Calculated properties

At the PBEsol level, the (1 0 0) face of intermetallic Ru₃Ir in No. 59 (4.3 Å thick) shows a work function of 5.17 eV.
According to WC, the (112̄0) face of Sn₃SeTe₂ in No. 164 (6.5 Å thick) (remark: doubtful) has a work function of 4.20 eV.
At the HISS level, the (100) surface of Sc2CoAl4Ge2 in I4/mmm (4.0 Å film) shows a work function of 4.05 eV.
According to PBEsol+SOC, a (010) film of zirconium oxide (Zr₂O) (~8 Å thick, outermost Zr replaced by Sn) has a work function of 4.20 eV.
At the r²SCAN level, the (0 1 0) face of intermetallic Y₂Ni₂Sn in No. 71 (8.3 Å thick) shows a work function of 3.87 eV.
According to vdW-DF2, the (1 1 0) face of intermetallic RhPtNi₂ in No. 99 (3.8 Å thick) has a work function of 5.18 eV.
At the r²SCAN level, the (0 0 1) face of PtSbSe in No. 198 (9.5 Å thick) shows a work function of 4.78 eV.
According to HSE06, the (112̄0) face of intermetallic TiTaW in No. 156 (11.3 Å thick) has a work function of 4.82 eV.
At the r²SCAN level, a (101) film of intermetallic Ca₄PtAu (roughly 12 Å in thickness, a {111} face of the cubic parent, outermost calcium substituted with yttrium) shows a work function of 2.76 eV.
At the PBEsol level, a (001) film of cobalt chromium telluride (CoCr₂Te₄) (approximately 12 Å thick, indexed in the ordered unit cell, with Se on the outermost Te sites) shows a work function of 4.73 eV.
At the PBEsol level, the (100) surface of Ti2PdSi2 in P4/mbm (12.4 Å film) shows a work function of 3.82 eV.
At the PBEsol level, the (110) surface of Ba3O in Cmme (12.0 Å film) shows a work function of 2.21 eV.
According to PBEsol, the (1 0 1) face of intermetallic La₅In₃ in No. 140 (5.5 Å thick) has a work function of 3.06 eV.
According to r²SCAN, the (0 0 1) face of yttrium scandium telluride (YSc₂Te₄) in No. 12 (12.8 Å thick) has a work function of 4.71 eV.
According to r²SCAN+rVV10, the (0 1 0) face of intermetallic Ca₃Zn₄ in No. 71 (6.6 Å thick) has a work function of 3.17 eV.
According to r²SCAN, the (0 1 0) face of intermetallic RuCo₅Al₆ in No. 65 (12.1 Å thick) has a work function of 4.86 eV.
At the HISS level, the (0 1 0) face of lanthanum yttrium antimonide (La₅YSb₆) in No. 12 (20.4 Å thick) shows a work function of 3.70 eV.
According to PBEsol, the (0 0 1) face of intermetallic YIr₄Ga₆ in No. 121 (4.6 Å thick) has a work function of 4.82 eV.
At the PBEsol level, the (101̄0) face of intermetallic Sc₃RhNi₂Sn₃ in No. 189 (18.8 Å thick) shows a work function of 3.84 eV.
According to r²SCAN+SOC, the (1 1 0) face of intermetallic Y₄RuPt₃ in No. 123 (4.8 Å thick) has a work function of 2.97 eV.
According to optB88-vdW, the (112̄0) face of titanium gallium carbide (Ti₂GaC) in No. 160 (9.1 Å thick) has a work function of 3.07 eV.
According to BEEF-vdW, the (010) surface of MgHf5N6 in C2/m (9.5 Å film) has a work function of 3.66 eV.
According to r²SCAN, a (110) film of Rh4Pt5 (about 12 Å thick ({100} on the underlying cubic axes)) has a work function of 5.50 eV.
At the LDA level, the (001) surface of Ag2PO4 in Fddd (8.9 Å film) shows a work function of 7.09 eV.
According to HSE06, a (10-10) film of lanthanum gallium antimonide (La₆GaSb₂) (approximately 15 Å thick, indexed in the ordered unit cell, with Lu on the outermost La sites) has a work function of 3.02 eV.
At the LDA level, the (0 1 0) face of Mo₂Si₃C₅ in No. 44 (22.9 Å thick) shows a work function of 5.40 eV.
According to HSE06, the (1 0 0) face of zirconium gold carbide (Zr₂AuC) in No. 63 (8.1 Å thick) has a work function of 3.40 eV.
At the HSE06 level, a (100) film of strontium indium phosphide (SrInP) (approximately 7 Å thick, indexed in the ordered unit cell, with Ca on the outermost Sr sites) shows a work function of 4.00 eV.
At the PBEsol+SOC level, the (1 1 0) face of intermetallic Hf₄MnFe₃ in No. 123 (4.4 Å thick) shows a work function of 4.05 eV.
According to vdW-DF-cx, a (10-11) film of intermetallic CoPt₄ (roughly 7 Å in thickness, a {733} face of the cubic parent, outermost platinum substituted with iridium) has a work function of 5.34 eV.
At the r²SCAN+SOC level, the (1 0 1) face of intermetallic Sc₃Au₂Cu in No. 123 (9.4 Å thick) shows a work function of 3.62 eV.
According to HSE06, the (1 0 0) face of intermetallic Ag₃In in No. 139 (4.2 Å thick) has a work function of 4.19 eV.